DFT results

Q: What does r2SCAN give for the scandium silver oxide ScAg₂O₄ (I4₁/a, tetragonal) ((001) biaxial strain, ε = -2%)?
A: The strain perpendicular to the (001) plane is 1.767 %.

Q: What does PBEsol give for NdNi4Cu (Cmmm) (+1.5% biaxial strain in the (001) plane)?
A: The strain perpendicular to the (001) plane is -0.967 %.

Task: estimate the HSE06 result for BeCu₂GeS₄ (I4̄, tetragonal) ((001) biaxial strain, ε = -1.5%).
Answer: strain perpendicular to the (001) plane 1.589 %

Q: What does r2SCAN give for the La-Pt-Zn-Sn compound La₂Pt₃ZnSn₄ (P4̄m2, tetragonal) ((001) biaxial strain, ε = +3%)?
A: The strain perpendicular to the (001) plane is -3.737 %.

Q: What does r2SCAN give for Pd6SbTe2 (I4mm) (+0.5% biaxial strain in the (001) plane)?
A: The strain perpendicular to the (001) plane is -0.607 %.

Q: What does PBEsol give for the lanthanum neodymium tin oxide LaNd₂SnO (P4/mmm, tetragonal) ((001) biaxial strain, ε = -2%)?
A: The strain perpendicular to the (001) plane is 1.154 %.

Task: estimate the PBEsol result for Cs2MoBr5I (I4mm) (-2.25% biaxial strain in the (001) plane).
Answer: strain perpendicular to the (001) plane 2.639 %

Q: What does PBEsol give for the Fe-Ir-Pt compound FeIrPt₆ (I4/mmm, tetragonal) ((001) biaxial strain, ε = +2%)?
A: The strain perpendicular to the (001) plane is -2.233 %.

Q: What does HSE06 give for CdHg2ZnTe4 (I-4) (-1.6% biaxial strain in the (001) plane)?
A: The strain perpendicular to the (001) plane is 1.976 %.

Task: estimate the r2SCAN+D3(BJ) result for the zirconium telluride Zr₃Te₂ (I4/mmm, tetragonal) ((001) biaxial strain, ε = -3%).
Answer: strain perpendicular to the (001) plane 2.135 %

Task: estimate the HSE06 result for Al₃B₂Sb₅ (I4̄m2, tetragonal) ((001) biaxial strain, ε = -3%).
Answer: strain perpendicular to the (001) plane 2.260 %

Task: estimate the r2SCAN result for the zinc vanadium selenide Zn₂VSe₄ (I4̄, tetragonal) ((001) biaxial strain, ε = +1.2%).
Answer: strain perpendicular to the (001) plane -1.291 %

Q: What does PBEsol give for the Mn-Pt-Ni compound MnPt₃Ni₄ (P4/mmm, tetragonal) ((001) biaxial strain, ε = +1%) (remark: not the ground state)?
A: The strain perpendicular to the (001) plane is -1.618 %.

Task: estimate the HSE06 result for the beryllium gallium telluride BeGa₂Te₄ (I4̄, tetragonal) ((001) biaxial strain, ε = +2%).
Answer: strain perpendicular to the (001) plane -1.614 %

Task: estimate the PBEsol result for the manganese silver indium telluride MnAgIn₂Te₄ (I4̄2m, tetragonal) ((001) biaxial strain, ε = +3%).
Answer: strain perpendicular to the (001) plane -4.760 %

Q: What does PBEsol give for the Co-Pt-Ni compound Co₂PtNi (P4/mmm, tetragonal) ((001) biaxial strain, ε = -0.8%)?
A: The strain perpendicular to the (001) plane is 0.829 %.

Task: estimate the HSE06 result for K2LiScBr6 (I4/m) (+1.5% biaxial strain in the (001) plane).
Answer: strain perpendicular to the (001) plane -1.556 %

Q: What does r2SCAN give for the copper tin antimonide CuSnSb₂ (I4̄2d, tetragonal) ((001) biaxial strain, ε = +1.5%)?
A: The strain perpendicular to the (001) plane is -2.102 %.

Task: estimate the PBEsol result for Pb2ZrTiO6 (Pmm2) (-0.75% biaxial strain in the (001) plane).
Answer: strain perpendicular to the (001) plane 1.285 %

Q: What does r2SCAN give for NiCuAl2 (P4/mmm) (+2% biaxial strain in the (001) plane)?
A: The strain perpendicular to the (001) plane is -2.196 %.

Task: estimate the PBEsol result for the Mn-Ni compound Mn₄Ni₅ (I4/mmm, tetragonal) ((001) biaxial strain, ε = -3%) (remark: not the ground state).
Answer: strain perpendicular to the (001) plane 3.522 %

Q: What does r2SCAN give for the Zr-W compound Zr₈W (I4/mmm, tetragonal) ((001) biaxial strain, ε = -0.5%)?
A: The strain perpendicular to the (001) plane is 0.669 %.

Q: What does PBEsol give for the Mn-Au compound Mn₂Au₃ (I4/mmm, tetragonal) ((001) biaxial strain, ε = +3%)?
A: The strain perpendicular to the (001) plane is -2.822 %.

Q: What does r2SCAN give for the Sc-Pt-Zn compound Sc₄Pt₃Zn (P4/mmm, tetragonal) ((001) biaxial strain, ε = -0.8%)?
A: The strain perpendicular to the (001) plane is 0.719 %.

Task: estimate the r2SCAN result for GeSi₃Sr₂Zn₄ (P4̄m2, tetragonal) ((001) biaxial strain, ε = +2%).
Answer: strain perpendicular to the (001) plane -1.206 %

Task: estimate the r2SCAN+D3(BJ) result for NbSeSi (P4/nmm, tetragonal) ((001) biaxial strain, ε = -0.8%).
Answer: strain perpendicular to the (001) plane 0.822 %

Q: What does r2SCAN give for KAu2P (I-42d) (+0.75% biaxial strain in the (001) plane)?
A: The strain perpendicular to the (001) plane is -0.532 %.

Q: What does PBEsol give for the Mn-Zn-Ga compound Mn₅ZnGa₄ (P4/mmm, tetragonal) ((001) biaxial strain, ε = +1.6%)?
A: The strain perpendicular to the (001) plane is -2.123 %.

Q: What does HSE06 give for CsNaBr2 (P4/nmm) (-1.5% biaxial strain in the (001) plane)?
A: The strain perpendicular to the (001) plane is 0.624 %.

Q: What does HSE06 give for AgGa₂PSe₂ (I4̄m2, tetragonal) ((001) biaxial strain, ε = +0.5%)?
A: The strain perpendicular to the (001) plane is -0.513 %.

Task: estimate the r2SCAN result for VNi5Cu2 (I4/mmm) (+1.2% biaxial strain in the (001) plane).
Answer: strain perpendicular to the (001) plane -1.676 %

Q: What does r2SCAN give for W3Mo3Pt2 (P-4m2) (+2.4% biaxial strain in the (001) plane)?
A: The strain perpendicular to the (001) plane is -3.044 %.